DFT results

According to DD-PBE0 on HSE06 geometries, the O_i–Zr_Hf pair in ferroelectric orthorhombic hafnium oxide (charge +1, spin 1/2, about C1 symmetry, nucleus: O with 1 O at 1.31 Å, 1 Hf at 2.14 Å and 1 Zr at 2.20 Å, part of the defect and with the most spin) (remark: this charge is never the stable one; the electron may be partly the host's own) has a ¹⁷O isotropic hyperfine coupling constant of -39.7 MHz, an axial component of the ¹⁷O hyperfine tensor, (A∥ − A_iso)/2 of -87.7 MHz and a site spin magnetisation (Voronoi-cell integration) of 0.482 electrons.
According to HSE06, the V_O–Ca_Zr pair in m-zirconia (charge +1, spin 1/2, on the O site with 3 Zr at a mean 2.09 Å, about C1 symmetry, nucleus: O with 3 Zr at 2.03 to 2.17 Å, 2.96 Å from the atom with the most spin) (remark: this charge is never the stable one) has a ¹⁷O isotropic hyperfine coupling constant of -2.90 MHz, an axial component of the ¹⁷O hyperfine tensor, (A∥ − A_iso)/2 of -3.63 MHz, an oxygen-17 quadrupole coupling constant (QCC) of -0.87 MHz, a quadrupolar asymmetry parameter η_Q of 0.68, a site spin magnetisation (Voronoi-cell integration) of 0.019 electrons and a s-projected spin magnetization within the atom's PAW sphere of 0.001 electrons.
According to PBEsol on HSE06 geometries, the Cl_O–C_O pair in sapphire (alumina) (charge 0, spin 1/2, about C1 symmetry, nucleus: O with 4 Al at 1.86 to 1.96 Å, 2.69 Å from the atom with the most spin) has a ¹⁷O isotropic hyperfine coupling constant of -30.1 MHz, an axial component of the ¹⁷O hyperfine tensor, (A∥ − A_iso)/2 of -6.21 MHz, an oxygen-17 quadrupole coupling constant (QCC) of 2.10 MHz and a site spin magnetisation (Voronoi-cell integration) of 0.044 electrons.